Calculated properties

Na diffusion via vacancies in tetragonal Ru2Al3 (I4/mmm) (on the Al sublattice, in a pair with one Al vacancy) was studied in DFT-r2SCAN (remark: not checked against measurements; an upper bound; activation energies built on it missed their lab check), where its migration barrier (within the (001) plane) equals 1.38 eV, its upper bound on the migration barrier (in all three dimensions) equals 3.77 eV and its top of the highest hop in which the guest moves (above the lowest guest-vacancy pair) equals 0.26 eV.
Within PBEsol on r2SCAN geometries, Hf diffusion via vacancies in tetragonal MoSi2 (I4/mmm) (on the Mo sublattice, in a pair with one Mo vacancy) (remark: not checked against measurements; an upper bound; activation energies built on it missed their lab check) is found to have a migration barrier (within the (001) plane) of 6.01 eV, a upper bound on the migration barrier (in all three dimensions) of 8.90 eV and a top of the highest hop in which the guest moves (above the lowest guest-vacancy pair) of 4.11 eV.
Diffusion of interstitial Sb in tetragonal TiTaN2 (I41/amd) (chemically ordered alloy) was studied in optB86b-vdW on r2SCAN geometries (remark: not checked against measurements), where its migration barrier (along [100]) equals 2.27 eV, its migration barrier (in all three dimensions) equals 2.28 eV, its solution energy at the highest saddle (against bulk Sb) equals 14.78 eV, its energy of the true interstitial above the lowest form, where it takes a host atom's site equals 1.59 eV and its migration barrier as a true interstitial, never resting on a host atom's site equals 1.55 eV.
In diffusion via vacancies in orthorhombic RhSi (Pnma) (replacing silicon, paired with a silicon vacancy, b the shortest and c the longest axis) was studied in DFT-r2SCAN (remark: not checked against measurements; activation energies built on it missed their lab check), where its migration barrier (along [010]) equals 1.33 eV, its upper bound on the migration barrier (in all three dimensions) equals 2.49 eV and its top of the highest hop in which the guest moves (above the lowest guest-vacancy pair) equals 0.66 eV.
Within DFT-r2SCAN, Nb diffusion via vacancies in hexagonal Ti2AlN (P63/mmc) (on the Al sublattice, in a pair with one Al vacancy) (remark: not checked against measurements; activation energies built on it missed their lab check) is found to have a migration barrier (within the (001) plane) of 0.97 eV and a top of the highest hop in which the guest moves (above the lowest guest-vacancy pair) of 0.88 eV.
Within DFT-r2SCAN, Pt migration by the vacancy mechanism in MoP (P-6m2) (on Mo's site, paired with a vacancy of Mo) (remark: not checked against measurements; a structure wasn't relaxed in its final electronic state; a saddle isn't fully relaxed; an upper bound; activation energies built on it missed their lab check) is found to have a migration barrier (within the (001) plane) of 3.73 eV, a upper bound on the migration barrier (in all three dimensions) of 5.28 eV and a top of the highest hop in which the guest moves (above the lowest guest-vacancy pair) of 0.68 eV.
Within PBEsol on r2SCAN geometries, Y migration by the vacancy mechanism in W (Pm-3n) (on W's site, paired with a vacancy of W) (remark: not checked against measurements) is found to have a migration barrier (along [010]) of 4.13 eV, a upper bound on the migration barrier (in all three dimensions) of 4.76 eV, a top of the highest hop in which the guest moves (above the lowest guest-vacancy pair) of 4.13 eV and a solute-vacancy binding energy (positive if they attract) of 2.05 eV.
Within PBEsol on r2SCAN geometries, Li diffusion via vacancies in cubic OsAl (Pm-3m) (on the Al sublattice, in a pair with one Al vacancy) (remark: not checked against measurements; a lower, disordered structure isn't counted; a lower path may be missing; activation energies built on it missed their lab check) is found to have a migration barrier (in all three dimensions) of 3.31 eV and a top of the highest hop in which the guest moves (above the lowest guest-vacancy pair) of 3.31 eV.
W migration by the interstitial mechanism in TaB2 (P6/mmm) was studied in DFT-r2SCAN (remark: not checked against measurements; the ideal crystal is unstable in this method), where its migration barrier (within the (001) plane) equals 2.13 eV, its upper bound on the migration barrier (in all three dimensions) equals 3.60 eV, its solution energy at the highest saddle (against bulk W) equals 12.38 eV, its energy of the true interstitial above the lowest form, where it takes a host atom's site equals 0.51 eV and its migration barrier as a true interstitial, never resting on a host atom's site equals 2.87 eV.
Within optB86b-vdW on r2SCAN geometries, Ca migration by the vacancy mechanism in NiSi2 (Fm-3m) (on Si's site, paired with a vacancy of Si) (remark: not checked against measurements; activation energies built on it missed their lab check) is found to have a migration barrier (in all three dimensions) of 1.81 eV and a top of the highest hop in which the guest moves (above the lowest guest-vacancy pair) of 1.81 eV.
Within optB86b-vdW on r2SCAN geometries, Pd migration by the interstitial mechanism in NbB2 (P6/mmm) (remark: not checked against measurements) is found to have a migration barrier (within the (001) plane) of 3.57 eV, a upper bound on the migration barrier (in all three dimensions) of 3.64 eV, a solution energy at the highest saddle (against bulk Pd) of 10.29 eV, an energy of the true interstitial above the lowest form, where it takes a host atom's site of 3.44 eV and a migration barrier as a true interstitial, never resting on a host atom's site of 0.14 eV.
Within optB86b-vdW on r2SCAN geometries, diffusion of interstitial Ge in cubic ZrN (Fm-3m) (remark: not checked against measurements) is found to have a migration barrier (in all three dimensions) of 3.03 eV and a solution energy at the highest saddle (against bulk Ge) of 11.15 eV.
Diffusion of interstitial vanadium in orthorhombic TiSi (Pnma) (axes b < c < a) was studied in optB86b-vdW on r2SCAN geometries (remark: not checked against measurements), where its migration barrier (along [010]) equals 0.45 eV, its migration barrier (in all three dimensions) equals 0.66 eV and its solution energy at the highest saddle (against bulk V) equals 4.80 eV.
Within PBEsol on r2SCAN geometries, Ru diffusion via vacancies in cubic ScAl (Pm-3m) (on the Al sublattice, in a pair with one Al vacancy) (remark: not checked against measurements; the whole cell distorts, so it may depend on the cell's size; an upper bound; activation energies built on it missed their lab check) is found to have a migration barrier (in all three dimensions) of 2.74 eV and a top of the highest hop in which the guest moves (above the lowest guest-vacancy pair) of 2.57 eV.
Diffusion of interstitial Ca in argutite (GeO2) (path: the lowest for long-range travel along one line, charge +2) was studied in DFT-PBEsol (remark: not checked against measurements), where its migration barrier equals 0.33 eV.
Within PBEsol on r2SCAN geometries, diffusion of interstitial Ge in tetragonal Ti2CN (I41/amd) (chemically ordered alloy) (remark: not checked against measurements) is found to have a migration barrier (along [100]) of 2.21 eV, a migration barrier (within the (001) plane) of 3.13 eV, a migration barrier (in all three dimensions) of 3.25 eV, a solution energy at the highest saddle (against bulk Ge) of 10.70 eV, an energy of the true interstitial above the lowest form, where it takes a host atom's site of 1.42 eV and a migration barrier as a true interstitial, never resting on a host atom's site of 0.79 eV.
Within optB86b-vdW on r2SCAN geometries, Sc diffusion via vacancies in hexagonal TiB2 (P6/mmm) (on the Ti sublattice, in a pair with one Ti vacancy) (remark: not checked against measurements; activation energies built on it missed their lab check) is found to have a migration barrier (within the (001) plane) of 5.93 eV, a upper bound on the migration barrier (in all three dimensions) of 9.26 eV and a top of the highest hop in which the guest moves (above the lowest guest-vacancy pair) of 5.17 eV.
Within RPBE, diffusion of the pair of substitutional In and a vacancy on Al sites along the Σ5 (210)[001] symmetric tilt grain boundary in L12 Al3Sc (remark: not checked against measurements) is found to have a migration barrier (along [001]) of 0.97 eV, a migration barrier (along [1-20]) of 1.00 eV, a migration barrier in the easiest direction minus the bulk's of -0.01 eV and a migration barrier in the easiest direction minus the bulk's, plus the segregation energy of -1.18 eV.
S migration by the interstitial mechanism in hexagonal La2O3 (P-3m1) (path: the lowest for long-range travel within one plane, charge +2) was studied in DFT-HSE06 (remark: not checked against measurements), where its migration barrier equals 1.32 eV.
Within DFT-r2SCAN, Nb diffusion via vacancies in hexagonal Hf (P63/mmc) (on the Hf sublattice, in a pair with one Hf vacancy) (remark: not checked against measurements) is found to have a migration barrier (within the (001) plane) of 0.83 eV, a upper bound on the migration barrier (in all three dimensions) of 0.88 eV, a top of the highest hop in which the guest moves (above the lowest guest-vacancy pair) of 0.83 eV and a solute-vacancy binding energy (positive if they attract) of 0.13 eV.
Within optB86b-vdW on r2SCAN geometries, Ca diffusion via vacancies in hexagonal MoC (P-6m2) (on the Mo sublattice, in a pair with one Mo vacancy) (remark: not checked against measurements; activation energies built on it missed their lab check) is found to have a migration barrier (within the (001) plane) of 3.95 eV, a upper bound on the migration barrier (in all three dimensions) of 4.05 eV and a top of the highest hop in which the guest moves (above the lowest guest-vacancy pair) of 1.25 eV.
Within RPBE on r2SCAN geometries, Ir migration by the interstitial mechanism in TaN (P-62m) (remark: not checked against measurements) is found to have a migration barrier (along [001]) of 2.95 eV and a upper bound on the migration barrier (in all three dimensions) of 3.58 eV.
Re migration by the vacancy mechanism in Ta2C (P-3m1) (on Ta's site, paired with a vacancy of Ta) was studied in RPBE on r2SCAN geometries (remark: not checked against measurements; a structure wasn't relaxed in its final electronic state; activation energies built on it missed their lab check), where its migration barrier (within the (001) plane) equals 3.77 eV, its upper bound on the migration barrier (in all three dimensions) equals 4.03 eV and its top of the highest hop in which the guest moves (above the lowest guest-vacancy pair) equals 3.77 eV.
Diffusion of interstitial Ag in cubic BN (F-43m) (path: the lowest for long-range travel, charge +1) was studied in DFT-HSE06 (remark: not checked against measurements), where its migration barrier equals 1.73 eV, its migration volume (positive if pressure raises the barrier) equals 2.3 Å³, its slope of the migration barrier with tensile biaxial strain in the (001) plane (minimum over orientations) equals -120 meV/%, its slope of the migration barrier with tensile biaxial strain in the (001) plane (maximum over orientations) equals -59 meV/%, its slope of the migration barrier with tensile strain under uniaxial stress along [110] (minimum over orientations) equals -327 meV/% and its slope of the migration barrier with tensile strain under uniaxial stress along [110] (maximum over orientations) equals 268 meV/%.